Calculations on an O atom (bonded to 1 H at 1.01 Å, 1 Al at 1.82 Å and 1 Zr at 2.41 Å; bonded to the added H; 1.0 Å into the amorphous Al2O3 from the interface) at interstitial H (charge +1; 1.8 Å into the amorphous Al2O3 from the interface) in a stack of amorphous ZrO₂/amorphous Al₂O₃ heterostructure with r²SCAN ΔSCF on HSE06 geometries (remark: atoms' shifts narrowly missed their lab check; one small model of the interface) yield an O 1s CLS vs. the same atom with the defect absent of 1.58 eV. Calculations on an O atom (neighbours Zn at 2.01 Å (which has 4 O), Zn at 2.01 Å (5 O), In at 2.14 Å (6 O), In at 2.22 Å (6 O); 3.49 Å from the defect) at an O vacancy holding one H (charge +1; as H on metal; the missing O was bonded to 2 In and 2 Zn; nearest metals Zn at 1.9 Å, In at 2.1 Å, In at 2.2 Å, Zn at 2.7 Å and Zn at 3.4 Å) in a-In-Zn-O (cation ratio In:Zn = 1:2) with LAK ΔSCF on r²SCAN geometries (remark: not checked against measurements; a learned potential made the glass; includes a lasting rearrangement of the glass; without the cell's charged background, about 0.2 eV higher per unit of positive charge) yield a XPS chemical shift ΔEb of the O 1s level relative to its mean in the defect-free film of -0.23 eV. Calculations on an O atom (neighbours Ga at 1.83 Å (which has 3 O), Zn at 1.90 Å (4 O), Zn at 1.97 Å (4 O); 1.8 Å from the defect) at an O vacancy with one H 3.5 Å away (charge -1; as H on metal; the missing O was bonded to 2 Ga and 1 Zn; the metals nearest to the vacant site are Ga at 1.3 Å, Ga at 1.8 Å, Zn at 2.1 Å, Ga at 3.2 Å and Ga at 3.5 Å) in a-Ga-Zn-O (cation ratio Ga:Zn = 2:1) with HSE06 ΔSCF on r²SCAN geometries (remark: not checked against measurements; a learned potential made the glass; metals trap two of the electrons; without the cell's charged background, about 0.2 eV higher per unit of positive charge) yield a XPS chemical shift ΔEb of the O 1s level relative to its mean in the defect-free film of -1.31 eV. Calculations on yttrium incorporated on the zirconium sublattice neighboring silicon incorporated on the zirconium sublattice in monoclinic ZrO₂ (charge -1, atom: O with 1 Si at 1.64 Å, 1 Zr at 2.25 Å and 1 Y at 2.35 Å, 1.6 Å from the defect) with PBEsol ΔSCF on r²SCAN geometries (remark: such values missed their lab check) yield an O 1s core-level shift relative to the same site in the perfect crystal of 0.44 eV and an O 1s core-level binding energy shift relative to the average over O sites in the perfect crystal of 0.22 eV. Calculations on an O atom (bonded to 1 Si at 1.67 Å and 2 Hf at 2.11 to 2.27 Å; 4.7 Å from the defect's centre; 0.4 Å into the amorphous SiO2 from the SiO2/HfO2 interface nearest the channel's upper face) at an O vacancy (charge +2; 0.5 Å into the amorphous SiO2 from the SiO2/HfO2 interface nearest the channel's upper face) in a stack of (001) silicon with HfO₂ over an interlayer of SiO₂ with r²SCAN ΔSCF on HSE06 geometries (remark: atoms' shifts narrowly missed their lab check; one small model of the interface; includes a wider rearrangement of the stack; the defect has rebonded away from its first site; a final state kept from drawing electrons into an empty level; not converged with the cell's size) yield an O 1s CLS vs. the average BE in the interior of the defect-free a-SiO₂ layer atop the channel of 0.00 eV. Calculations on an O atom (neighbours In at 2.10 Å (which has 5 O), In at 2.12 Å (4 O), Zn at 2.18 Å (4 O), In at 2.27 Å (5 O); 2.89 Å from the defect) at an O vacancy (charge 0; the missing O was bonded to 3 In and 1 Zn; nearest metals In at 1.2 Å, In at 2.2 Å, In at 2.4 Å, Zn at 2.6 Å and In at 3.6 Å) in a-In-Zn-O (cation ratio In:Zn = 2:1) with LAK ΔSCF on r²SCAN geometries (remark: not checked against measurements; a learned potential made the glass; it may ionize in a larger cell) yield a XPS chemical shift ΔEb of the O 1s level relative to its mean in the defect-free film of 0.32 eV. With r²SCAN ΔSCF on HSE06 geometries, we obtain for an O atom (bonded to 1 H at 0.96 Å and 3 Hf at 2.21 to 2.62 Å; bonded to the added H; 1.7 Å into the amorphous HfO2 from the interface) at an O vacancy with added H (charge +3; 0.9 Å into the amorphous HfO2 from the interface) in a stack of amorphous HfO2 on amorphous SiO2 (remark: atoms' shifts narrowly missed their lab check; one small model of the interface; includes a wider rearrangement of the stack; atoms move off their sites; the passivant doesn't stay bonded at the defect) an O 1s binding energy shift relative to the average inside the defect-free amorphous HfO₂ of 2.08 eV. With r²SCAN ΔSCF, we obtain for an O atom (of a hydroxyl; neighbours Zn at 2.05 Å (which has 4 O), In at 2.16 Å (4 O); H at 0.968 Å; 0.97 Å from the defect) at interstitial H (charge -1; as a hydroxyl; nearest metals Zn at 2.4 Å, Zn at 2.5 Å, In at 2.6 Å, Ga at 2.9 Å and Ga at 3.3 Å) in amorphous In-Ga-Zn oxide (In:Ga:Zn = 2:3:1) (remark: a learned potential made the glass; metals trap two of the electrons, and in HSE06 such forms are almost never as stable as charge +1; includes a lasting rearrangement of the glass; without the cell's charged background, about 0.2 eV higher per unit of positive charge) a XPS chemical shift ΔEb of the O 1s level relative to its mean in the defect-free film of 0.52 eV. Calculations on an O atom (of a hydroxyl; neighbours Ga at 1.84 Å (which has 4 O), Ga at 1.88 Å (4 O); H at 0.996 Å; 1.0 Å from the defect) at interstitial H (charge -1; as a hydroxyl; nearest metals Ga at 2.4 Å, Ga at 2.5 Å, Zn at 2.8 Å, Ga at 2.8 Å and Zn at 3.3 Å) in a-Ga-Zn-O (cation ratio Ga:Zn = 1:2) with LAK ΔSCF on r²SCAN geometries (remark: a learned potential made the glass; it may ionize in a larger cell; metals trap two of the electrons, and in HSE06 such forms are almost never as stable as charge +1; includes a lasting rearrangement of the glass; without the cell's charged background, about 0.2 eV higher per unit of positive charge) yield a XPS chemical shift ΔEb of the O 1s level relative to its mean in the defect-free film of 2.01 eV. With PBEsol ΔSCF on r²SCAN geometries, we obtain for tungsten incorporated on the hafnium sublattice neighboring lanthanum incorporated on the zirconium sublattice in ordered Hf₀.₅Zr₀.₅O₂ (space group Pc) (polar orthorhombic phase, Hf and Zr in alternate (001) planes, charge +1, atom: O with 1 W at 1.88 Å, 1 Zr at 2.19 Å and 1 La at 2.28 Å, 1.9 Å from the defect) (remark: such values missed their lab check) an O 1s core-level shift relative to the same site in the perfect crystal of 0.62 eV and an O 1s core-level binding energy shift relative to the average over O sites in the perfect crystal of 0.40 eV. With r²SCAN ΔSCF on r²SCAN+rVV10 geometries, we obtain for an O atom (in C6H14AlO2; bonded to C and Al; accepting an H bond from O; one of 2 alike) of the adsorbed product of the step O-H* + Al(OiPr)3 → O-Al(OiPr)2* + iPrOH on hydroxyl-terminated α-Al₂O₃(0001) at a bridging OH coverage of 15.3 nm⁻² (adsorbed at a surface density of 0.73 × 10¹⁴ per cm²) (remark: not checked against measurements; the product may have lower forms) a core-level O 1s binding-energy shift (relative to O bonded to C and Al in gaseous Al(OiPr)3) of -2.15 eV, an initial-state part of the O 1s shift (relative to O bonded to C and Al in gaseous Al(OiPr)3) of -1.30 eV and a final-state (screening) part of the O 1s shift (relative to O bonded to C and Al in gaseous Al(OiPr)3) of -0.85 eV. Calculations on an O atom (bonded to 3 Al at 1.84 to 1.89 Å; 2.5 Å from the defect's centre; 3.4 Å into the amorphous Al2O3 from the interface) at an O vacancy (charge 0; 1.0 Å into the amorphous Al2O3 from the interface) in a stack of Al₂O₃-covered, arsenic-terminated In₀.₅Ga₀.₅As(001) with HSE06 ΔSCF (remark: atoms' shifts narrowly missed their lab check; one small model of the interface; the alloy is an ordered stand-in; includes a wider rearrangement of the stack) yield an O 1s CLS vs. the same atom with the defect absent of -0.23 eV. Calculations on a native gallium interstitial neighboring zinc incorporated on the gallium sublattice in monoclinic Ga₂O₃ (charge +2, on the Ga site with 4 O at 1.84 to 1.87 Å, atom: O with 3 Ga at 1.87 to 2.18 Å and 1 Zn at 2.00 Å, 2.0 Å from the defect) with PBEsol ΔSCF on r²SCAN geometries (remark: such values missed their lab check) yield an O 1s core-level shift relative to the same site in the perfect crystal of 0.89 eV and an O 1s core-level binding energy shift relative to the average over O sites in the perfect crystal of 0.67 eV. With PBEsol ΔSCF on r²SCAN geometries, we obtain for interstitial hydrogen neighboring aluminum incorporated on the lanthanum sublattice in hexagonal La₂O₃ (charge -1, atom: O with 1 Al at 1.79 Å and 3 La at 2.54 to 2.65 Å, 1.8 Å from the defect) (remark: such values missed their lab check) an O 1s core-level shift relative to the same site in the perfect crystal of 0.30 eV and an O 1s core-level binding energy shift relative to the average over O sites in the perfect crystal of 0.43 eV. Calculations on an O atom (in C9H21O3Ti; bonded to C and Ti, and to Zn of the surface) of the adsorbed product of the step O-H* + Ti(OiPr)4 → O-Ti(OiPr)3* + iPrOH on (0001)-oriented wurtzite-phase ZnO, surface-hydroxylated to 5.6 bridging OH groups/nm² (adsorbed at a surface density of 0.92 × 10¹⁴ per cm²) with HSE06 ΔSCF on r²SCAN+rVV10 geometries (remark: not checked against measurements; the slab has an unscreened polarization field; the product may have lower forms) yield an O 1s XPS chemical shift vs. O bonded to C and Ti in gaseous Ti(O-i-Pr)4 of -2.24 eV. Calculations on an O atom (of a hydroxyl; neighbours In at 2.14 Å (which has 5 O), In at 2.28 Å (5 O), In at 2.34 Å (6 O); H at 1.027 Å; 1.03 Å from the defect) at interstitial H (charge +1; as a hydroxyl; nearest metals In at 2.6 Å, In at 2.7 Å, In at 2.7 Å, In at 2.9 Å and In at 2.9 Å) in amorphous In₂O₃ with HSE06 ΔSCF on r²SCAN geometries (remark: a learned potential made the glass; without the cell's charged background, about 0.2 eV higher per unit of positive charge) yield a XPS chemical shift ΔEb of the O 1s level relative to its mean in the defect-free film of 1.20 eV. Calculations on an O atom (neighbours Zn at 2.06 Å (which has 4 O), In at 2.14 Å (6 O), In at 2.20 Å (5 O), In at 2.22 Å (5 O); 2.68 Å from the defect) at an O vacancy (charge +2; the missing O was bonded to 2 In and 2 Zn; nearest metals Zn at 2.2 Å, In at 2.5 Å, Zn at 2.6 Å, In at 2.7 Å and Zn at 3.6 Å) in a-InGaZnO (In:Ga:Zn = 3:1:1) with r²SCAN ΔSCF (remark: not checked against measurements; a learned potential made the glass; without the cell's charged background, about 0.2 eV higher per unit of positive charge) yield a XPS chemical shift ΔEb of the O 1s level relative to its mean in the defect-free film of 0.52 eV. With LAK ΔSCF on r²SCAN geometries, we obtain for an O atom (bonded to 2 Si at 1.63 Å and 1 La at 2.71 Å; bonded to the added La; 4.5 Å into the amorphous SiO2 from the electrode's outer plane) at La on Si's site (3.0 Å into the amorphous SiO2 from the electrode's outer plane) in a stack of metal-insulator-metal stack (amorphous SiO₂, W(110) electrodes, O excess of 1.8 atoms/nm²) (remark: atoms' shifts narrowly missed their lab check; one small model of the interface; the stack has a lower, rebuilt form; includes a wider rearrangement of the stack; atoms move off their sites) an O 1s CLS vs. the same atom with the defect absent of 0.76 eV. With LAK ΔSCF on r²SCAN geometries, we obtain for an O atom (neighbours Ga at 1.88 Å (which has 5 O), Ga at 2.01 Å (6 O), In at 2.17 Å (6 O), In at 2.34 Å (6 O); 2.69 Å from the defect) at an O vacancy (charge +2; the missing O was bonded to 1 In and 2 Ga; nearest metals Ga at 2.1 Å, In at 2.1 Å, Ga at 2.2 Å, Ga at 2.6 Å and Ga at 3.4 Å) in amorphous In-Ga oxide (In:Ga = 1:2) (remark: not checked against measurements; a learned potential made the glass; without the cell's charged background, about 0.2 eV higher per unit of positive charge) a XPS chemical shift ΔEb of the O 1s level relative to its mean in the defect-free film of 0.26 eV. Calculations on a hydroxyl's O at interstitial H (charge +1) in a-In-Ga-O (cation ratio In:Ga = 2:1) with r²SCAN ΔSCF (remark: a learned potential made the glass; without the cell's charged background, about 0.2 eV higher per unit of positive charge; some sites include a lasting rearrangement of the glass) yield a ΔBE(O 1s) vs. the defect-free film's O mean, avg. of the 3 sites bonded to 1 In + 1 Ga of 1.41 eV and a ΔBE(O 1s) vs. the defect-free film's O mean, avg. of the 7 sites bonded to 1 In + 2 Ga of 1.68 eV. Calculations on an O atom (neighbours In at 2.02 Å (which has 5 O), In at 2.08 Å (6 O), In at 2.09 Å (5 O)) in a-In-Ga-O (cation ratio In:Ga = 1:1) (defect-free quenched configuration #6) with HSE06 ΔSCF on r²SCAN geometries (remark: not checked against measurements; a learned potential made the glass) yield a XPS chemical shift ΔEb of the O 1s level relative to its mean in the defect-free film of 0.05 eV. Calculations on an O atom (bonded to 1 Al at 1.90 Å and 2 Ge at 1.90 to 1.91 Å; 4.2 Å from the defect's centre; 0.6 Å into the amorphous Al2O3 from the interface) at a Ge dangling bond (backed by three Ge) with N in place of the Ge (charge 0; 1.2 Å into the Ge from the interface) in a stack of (001)Ge/Al₂O₃ structure with r²SCAN ΔSCF on HSE06 geometries (remark: atoms' shifts narrowly missed their lab check; one small model of the interface) yield an O 1s binding energy shift relative to the average inside the defect-free amorphous Al₂O₃ of 0.54 eV. With PBEsol ΔSCF on r²SCAN geometries, we obtain for selenium incorporated on the sulfur sublattice neighboring oxygen incorporated on the sulfur sublattice in 2H-MoS₂ (2H polytype, at the measured lattice, charge 0, atom: O with 3 Mo at 2.06 to 2.07 Å, part of the defect) (remark: such values missed their lab check) an O 1s XPS chemical shift vs. O on the S site (q = 0) of 0.01 eV. Calculations on an O atom (bonded to S, and to Si of the surface; one of 2 alike) of intact adsorbed SO2 on bare NiSi(010), in the setting Pnma, whose b is the shortest axis (coverage 0.89 per nm²) with PBEsol ΔSCF on r²SCAN+rVV10 geometries (remark: not checked against measurements; the thin slab distorts; the surface is metastable, as it has a lower form) yield an O 1s binding energy shift relative to O bonded to S in gas-phase SO₂ (work function of the adsorbate-free surface added) of -3.50 eV.